## ordered Al0.25In0.75Se2 [Cm, No. 8]
r2SCAN+D3(BJ) results
electron effective mass m*: 0.19 m_0

## LaRh2Ge2 [I4/mmm]
HISS results
DOS near EF (about ±0.2 eV): 0.287 states/eV per atom